Computed values

compound & symmetry & case & theory & remark & result \\
\hline
α-Al$_{2}$O$_{3}$ & - & Ge$_\text{Al}$–N$_\text{O}$, charge -1, spin 1/2, about C1 symmetry, nucleus: O with 3 Al at 1.82 to 1.95 Å and 1 Ge at 2.21 Å, 2.21 Å from the atom with the most spin & r2SCAN on HSE06 geometries & this charge is never the stable one & quadrupolar coupling constant χ of oxygen-17 2.23 MHz; Voronoi spin population of the atom 0.057 electrons \\
ZnO & - & Te$_\text{O}$, charge +1, spin 1/2, about C1 symmetry, nucleus: Zn with 3 O at 1.94 to 1.95 Å and 1 Te at 2.64 Å, 2.64 Å from the atom with the most spin & DD-PBE0 on HSE06 geometries & - & C$_{Q}$(⁶⁷Zn) 37.0 MHz; Voronoi spin population of the atom 0.063 electrons \\
rutile SnO$_{2}$ & No. 136 & Nb$_\text{Sn}$–V$_\text{Sn}$, charge -2, spin 1/2, about C1 symmetry, nucleus: Sn with 6 O at 2.06 to 2.07 Å, 3.56 Å from the atom with the most spin & r2SCAN on HSE06 geometries & - & Voronoi spin population of the atom -0.001 electrons \\
WSi$_{2}$(112) surface reaction WF$_{6}$* → WF$_{5}$* + F* (tetragonal structure, Si-terminated slab, 14.5 at./nm² of preadsorbed F) & - & surface cell area 1.24 nm² & harmonic transition-state theory on r2SCAN+rVV10//rev-vdW-DF2 & the same calculation in rev-vdW-DF2 missed its lab check on clean surfaces' barriers; the surface itself rearranges; the layer rearranges into a lower form than its reference; the barrier may be too high, as the path starts above the reactants' lowest state; counts from the reactant's rearranged layer; the top may be too high, as its layer is in a higher form than the reactant's; may include a further rebuilding of the surface; no saddle, and the path may rise further; may be too fast, as any rise to the separated fragments isn't counted & log10 of the rate constant of the forward reaction in s⁻¹ at 200 °C -0.6; log10 of the rate constant of the forward reaction in s⁻¹ at 300 °C 1.9; log10 of the rate constant of the forward reaction in s⁻¹ at 400 °C 3.6 \\
H2O adsorbed on Si-terminated PtSi(011) (axes b < a < c) precovered with 7.6 O per nm² & - & 1.58 nm² cell & rev-vdW-DF2 & the surface itself rearranges; the layer rearranges into a lower form than its reference; the layer has a lower arrangement that the search missed; may include a further rebuilding of the surface & adsorbate net charge from Bader charge analysis -0.03 e; work function shift upon adsorption -0.24 eV; harmonic ν$_{max}$ of the adsorbate 3522 cm⁻¹ \\
gaseous AlBr2 & - & name: aluminium dibromide & G0W0@ωB97X-D3(BJ)//ωB97X-D3(BJ) & not checked against measurements & vertical ionization energy from occupied level 7 (counted from the HOMO, degenerate levels as one) 12.7 eV; vertical ionization energy from occupied level 8 (counted from the HOMO, degenerate levels as one) 14.2 eV; vertical ionization energy from occupied level 9 (counted from the HOMO, degenerate levels as one) 14.7 eV; vertical ionization energy from occupied level 10 (counted from the HOMO, degenerate levels as one) 24.2 eV \\
non-crystalline In-Zn oxide of metal composition In:Zn = 5:1 & - & O atom (bonded to 4 In; to 3 In without the defect; 2.79 Å from the defect) at interstitial H (charge -1; as H on metal; nearest metals In at 1.9 Å, In at 2.0 Å, Zn at 2.7 Å, In at 3.2 Å and In at 3.4 Å) & DFT-r2SCAN & not checked against measurements; a learned potential made the glass; usually not the lowest form at this charge; without the cell's charged background, about 0.2 eV higher per unit of positive charge; with the core hole its sign may differ & initial-state contribution to the O 1s binding energy shift from the average over O atoms in the defect-free film -0.06 eV; initial-state oxygen 1s core-electron binding energy minus that of the same atom without the defect 0.11 eV \\
Al(iPr-amd)Cl adsorbed on Al/Cu-terminated η2-CuAl(001) (axes b < c < a) & - & iPr-amd: N,N'-diisopropylacetamidinate & RPBE//rev-vdW-DF2 & the same calculation in rev-vdW-DF2 missed its lab check & reaction energy of formation from solid aluminum and the gases CH$_{4}$, NH$_{3}$, HCl and H$_{2}$ 6.50 eV \\
PbZrO3 & Pbam & interstitial Cu & r2SCAN with HSE06 band edges & a lower state may be missing; the carriers may be the host's own & E$_{ZPL}$ (electron capture, initial charge +2) 2.46 eV; E$_{rel}$ (e⁻ capture at q = +2) 1.42 eV; mean phonon energy of the q → q − 1 electron-capture transition with q = +2 46 meV; lower bound to the Huang-Rhys S factor for electron capture at a centre in charge state +2 30.6; classical barrier for nonradiative electron capture in the +2 charge state 0.19 eV; emission bandwidth at room temperature for electron capture by a center of charge +2 0.71 eV \\
TaB$_{2}$ & No. 191 & Zn$_\text{i}$ migration & DFT-r2SCAN & not checked against measurements; the ideal crystal is unstable in this method & migration barrier in all three dimensions 4.02 eV; formation energy of the highest transition state for Zn migration, referenced to bulk Zn 11.44 eV; E$_{int}$ − E$_{min}$, with E$_{int}$ for the true interstitial and E$_{min}$ for the lowest-energy form, on a host site 3.71 eV; interstitial migration energy E$_{m}$ along a path that never takes a substitutional site 0.31 eV \\
amorphous In-Ga-Zn oxide (In:Ga:Zn = 2:3:1) & - & O atom (bonded to 1 In and 2 Ga; 2.45 Å from the defect) at an O vacancy with one H 3.9 Å away (charge -1; as H on metal; the missing O was bonded to 1 In, 2 Ga and 1 Zn; the metals nearest to the vacant site are Zn at 1.5 Å, Ga at 1.8 Å, Ga at 2.1 Å, Zn at 2.6 Å and In at 3.6 Å) & HSE06 on r2SCAN geometries & such values missed their lab check; a learned potential made the glass; metals trap two of the electrons, and in HSE06 such forms are almost never as stable as charge +1 & ¹⁷O NMR quadrupolar coupling parameter C_Q 6.60 MHz \\
vitreous GeSe$_{2}$ & - & reaction Ge-Se + HF → Ge-F + H-Se of one molecule with one Ge-Se bond, pre-reaction complex at a representative 2.41 Å Ge–Se bond, attacked Ge coordinated by 4 Se, leaving Se by 2 Ge at 103° to that bond & r2SCAN+rVV10 & a learned potential made the glass & net atomic charge on the attacked Ge (Bader) 0.98 e; AIM charge on the departing selenium atom -0.48 e; Bader effective charge of the F atom originating from the molecule -0.80 e; q$_{Bader}$(transferred H) 0.69 e \\
interstitial O near the interface of amorphous ZrO2 on amorphous SiO2 & - & 0.6 Å into the amorphous ZrO2 from interface 1, bonded to 2 O at charge +2, bonded to 2 Si + 1 Zr at charge -2 & DFT-HSE06 & one site in one model; the defect moves or rebonds away from this site & spin-only total magnetic moment of the supercell, charge state 0 0.00 μ_B; minimum bond length at the O atom (O–Si bond), charge state 0 1.601 angstrom; IAO charge of the O atom, charge state 0 -0.84 e \\
monoclinic ZrO$_{2}$ & - & C$_\text{O}$–F$_\text{O}$, charge 0, spin 1/2, on the O site with 4 Zr at a mean 2.21 Å and the O site with 3 Zr at a mean 2.09 Å, about C1 symmetry, nucleus: F with 3 Zr at 2.12 to 2.35 Å, part of the defect, 2.64 Å from the atom with the most spin & DD-PBE0 on HSE06 geometries & this charge is never the stable one & ¹⁹F isotropic hfc constant -9.89 MHz; ¹⁹F dipolar hyperfine coupling T (A∥ = A$_{iso}$ + 2T) 4.36 MHz; Voronoi spin population of the atom 0.001 electrons \\
pristine Mo(110) & - & N atom (bonded to O and Co, and to 3 Mo of the surface) of intact adsorbed Co(CO)3(NO), adsorbate coverage of 0.89 per nm² & r2SCAN ΔSCF on r2SCAN+rVV10 geometries & not checked against measurements & N 1s CLS with the bare substrate's work function added, vs. gaseous Co(CO)$_{3}$(NO) (N site bonded to O and Co) -5.00 eV; initial-state part of the N 1s shift (relative to N bonded to O and Co in gaseous Co(CO)3(NO), after adding the adsorbate-free surface's work function) -2.05 eV; final-state (screening) part of the N 1s shift (relative to N bonded to O and Co in gaseous Co(CO)3(NO), after adding the adsorbate-free surface's work function) -2.95 eV \\
T-phase (P42/nmc) Hf$_{0.5}$Zr$_{0.5}$O$_{2}$ (101) film with 6 layers of metal ions and vacuum on both sides & - & indexed on a 3.6 × 3.6 × 5.2 Å cell, Hf and Zr in alternate planes, bare, 2 Ga for Hf and 1 O vacancy per 45 Å² cell, dopants in the outermost cation layer & LDA on r2SCAN+rVV10 geometries & the same calculation in r2SCAN+rVV10 missed its lab check; the doped film is only metastable; the doped film is only metastable with the dopants in the middle & segregation energy of Ga from the film's middle, negative if favorable -0.474 eV per Ga \\
amorphous Ga-Zn oxide (Ga:Zn = 5:1) & - & O atom (bonded to 2 Ga and 1 Zn; 2.93 Å from the defect) at two interstitial H from a split H2 (charge 0; as one H on metal and a hydroxyl; the metals nearest to either H are Ga at 1.6 Å, Ga at 2.4 Å, Ga at 2.5 Å, Zn at 2.8 Å and Ga at 3.0 Å) & LAK on r2SCAN geometries & such values missed their lab check; a learned potential made the glass & ¹⁷O NMR quadrupolar coupling parameter C_Q 4.11 MHz \\
monoclinic HfO$_{2}$ & No. 14 & Os$_\text{Hf}$, charge 0, spin 1, about C1 symmetry, nucleus: O with 3 Hf at 2.07 to 2.13 Å, 2.71 Å from the atom with the most spin & DFT-HSE06 & - & oxygen-17 hyperfine interaction tensor eigenvalue closest to zero -8.96 MHz; oxygen-17 hyperfine interaction tensor eigenvalue with the middle absolute value -9.10 MHz; principal component of A(¹⁷O) with the largest absolute value -19.9 MHz; core-polarisation term of the isotropic ¹⁷O HFCC 2.64 MHz \\
NiSi$_{2}$ & No. 225 & O trapped at a vacancy of Ni, Ni vacancy creation plus O insertion beside 2 Si, chemical potentials set by O$_{2}$ gas and pure nickel & r2SCAN+rVV10 on rescaled r2SCAN geometries & not checked against measurements & solution energy E$_{sol}$ excluding zero-point energy 0.31 eV; solution energy including r2SCAN zero-point energy 0.35 eV \\
OH⁻-induced splitting of GeH$_{2}$(SiH$_{3}$)-SiH$_{3}$ (SiGe model cluster) at its Ge–Si bond under aqueous conditions & - & 4 more waters included explicitly, 1 mol dm⁻³ etchant, proceeds directly with no adduct & PBE0-D3(BJ)/SMD//B3LYP-D4 & this method missed its lab check; no saddle was found, so a constrained structure stands in for it & G(TS1) − G(separated reactants) at 25 °C (forming Ge–O and breaking Ge–Si with H transfer) 122.9 kJ mol⁻¹ \\
beta-Ga$_{2}$O$_{3}$ & No. 12 & Zr$_\text{Ga}$–V$_\text{Ga}$, 4-fold O-coordinated Ga site (mean distance 1.84 Å) and 4-fold O-coordinated Ga site (mean distance 1.84 Å), total magnetic moment 2 μB for q = 0 and 1 μB for q = -1 & HISS & it has rearranged away from the named sites; one charge is never the lowest (negative U); such values missed their lab check & emission bandwidth at 0 K for electron capture by a center of charge 0 0.58 eV \\
Si-N bond-breaking reaction in wet etching of silicon nitride (modeled as a Si(NH$_{2}$)$_{3}$-N(SiH$_{3}$)$_{2}$ cluster) by aqueous OH⁻ with N(CH$_{3}$)$_{4}$⁺ & - & reactants plus 3 explicit H2O, preformed etchant complex conc. 1 M, associative mechanism & r2SCAN-D4/SMD//B3LYP-D4 & this method missed its lab check; no saddle was found, so a constrained structure stands in for it & Gibbs free energy change ΔG on going from the separated reactants to the second TS (Si–N scission) at 25 °C 49.0 kJ mol⁻¹ \\
a-In–Ga–Zn–O with cation ratio In:Ga:Zn = 4:1:1 & - & O atom (bonded to 3 In; to 4 In without the defect; 3.34 Å from the defect) at two interstitial H from a split H2 (charge 0; as one H on metal and a hydroxyl; the metals nearest to either H are In at 1.8 Å, In at 2.6 Å, In at 2.6 Å, In at 2.6 Å and In at 2.7 Å) & DFT-r2SCAN & such values missed their lab check; a learned potential made the glass & ¹⁷O NMR quadrupolar coupling parameter C_Q 2.51 MHz; electric field gradient asymmetry parameter 0.73 \\
anatase (TiO$_{2}$) & - & Mn$_\text{Ti}$, charge -1, spin 2, about D2d symmetry, nucleus: O with 1 Mn at 1.90 Å and 2 Ti at 1.95 Å, 1.9 Å from the atom with the most spin, mean of 2 alike & r2SCAN on HSE06 geometries & - & quadrupolar coupling constant χ of oxygen-17 2.47 MHz; Voronoi spin population of the atom 0.000 electrons \\
MgO & - & Sc$_\text{Mg}$–V$_\text{Mg}$, charge +2, spin 3/2, about C2v symmetry, nucleus: O with 6 Mg at 2.08 to 2.14 Å, 2.93 Å from the atom with the most spin, mean of 4 alike & DFT-HSE06 & - & isotropic hyperfine interaction with the oxygen-17 nucleus -0.77 MHz; anisotropic ¹⁷O hyperfine coupling constant b (A∥ = a + 2b) -1.94 MHz; quadrupolar coupling constant χ of oxygen-17 -0.77 MHz; asymmetry parameter η 0.49; Voronoi spin population of the atom 0.032 electrons; spin-up minus spin-down s occupation in the atom's PAW sphere 0.001 electrons \\
a-SiO$_{2}$ with 4.1 surface OH sites per nm² & - & gain peak (mostly the antisymmetric deformation of CH3 bonded to Si) in the infrared difference spectrum (after less before, reacting groups only, field normal to the surface, 20 cm-1 line width) of the step O-H* + SiMe3(OEt) → O-SiMe2(OEt)* + CH4, cell area 1.5 nm² & r2SCAN+rVV10 & such values missed their lab check in r2SCAN+rVV10; one small patch, and a learned potential made the glass; the product may have lower forms & harmonic frequency ω 1444 cm⁻¹ \\
clean β-Si$_{3}$N$_{4}$(0001) surface & - & surface N atom (bonded to 2 Si, and to C of the adsorbate; 0.3 Å below the adsorbate-free surface's top heavy atom) beside reacted hexafluorobutadiene (split into C2F3 (on N and Si), C2F2 (on N and Si) and F (on Si)), adsorbate coverage of 0.67 per nm² & r2SCAN+rVV10 & the surface is metastable, as it has a lower form; other products may be lower & shortest N-Si bond distance 1.74 angstrom; longest N–Si bond 1.75 angstrom; N–C bond length to the adsorbate 1.38 angstrom \\
a-In–Ga–Zn–O with cation ratio In:Ga:Zn = 3:2:1 & - & In atom (bonded to 6 O; 3.82 Å from the defect) at an O vacancy (charge +2; the missing O was bonded to 3 In and 1 Zn; nearest metals In at 2.3 Å, In at 2.3 Å, Zn at 2.5 Å, In at 2.5 Å and Ga at 3.4 Å) & HSE06 on r2SCAN geometries & such values missed their lab check, which had only other elements; a learned potential made the glass; includes a lasting rearrangement of the glass & ¹¹⁵In quadrupolar coupling constant C_Q -111 MHz \\
transition state for the gas-phase protolysis reaction Si(OCH$_{3}$)(OH)$_{3}$ + H$_{2}$O → Si(OH)$_{4}$ + CH$_{3}$OH & - & on the singlet potential energy surface & ωB97X-D3(BJ) & - & length of the forming H–O bond 1.13 angstrom; Mayer bond order between the bond-forming H and O atoms 0.57 \\
cleavage by aqueous HCl of the Sn–N bond in a SnF$_{3}$-NHSn(OH)$_{3}$ cluster modeling the oxidized surface of tin nitride & - & 3 more waters included explicitly, 1 mol dm⁻³ etchant with its components already associated, metal first takes up the new ligand & LC-ωPBE-D3(BJ)/SMD//B3LYP-D4 & this method missed its lab check; includes the metal's uptake of water; the metal may hold too few waters; forms with a further bridge, which can be much lower, were left out & free energy of the pre-reaction complex with respect to the isolated reactants at 25 °C -158.1 kJ mol⁻¹; activation free energy from the separated reactants to the first transition state (Sn–Cl bond formation) at 25 °C -119.6 kJ mol⁻¹; ΔG of the intermediate vs. separated reactants (bond intact, new ligand other than H2O on the metal, 25 °C) -209.6 kJ mol⁻¹; free energy of the product complex with respect to the isolated reactants at 25 °C -212.8 kJ mol⁻¹ \\
transition state of the gas-phase protolysis Sc(MeCp)3 + HCOOH → Sc(HCOO)(MeCp)2 + MeCpH & - & singlet path; MeCpH: 1-methylcyclopentadiene & ωB97X-D3(BJ) & - & length of the forming H–C bond 1.45 angstrom; Mayer bond order between the bond-forming H and C atoms 0.42 \\
Si$_{0.5}$Ge$_{0.5}$(100) with Si–OH and Ge–H on every dimer, alternating between the two sides of the row & - & etch step (*GeH)(*Si)2Si(OH) + H2O(g) + H2O(g) → (*GeH)(*Si)Si(OH)2 + *SiH + H2O(g) (H2O breaking the Si-Si back bond, with a second H2O as the proton's relay), target Si bound before the step to O at 1.66 Å, Ge at 2.47 Å and two Si neighbours at 2.35 and 2.36 Å, 2.36 Å bond severed, in-plane cell area 1.22 nm² & transition-state theory on RPBE//r2SCAN+rVV10 & r2SCAN+rVV10 missed its lab check on barriers; one random arrangement of the alloy & log₁₀ of the surface reaction rate constant k (s⁻¹) from the adsorbed state at 25 °C -22.4; log₁₀ of the surface reaction rate constant k (s⁻¹) from the adsorbed state at 250 °C -8.3; log₁₀ of the surface reaction rate constant k (s⁻¹) from the adsorbed state at 600 °C -0.8 \\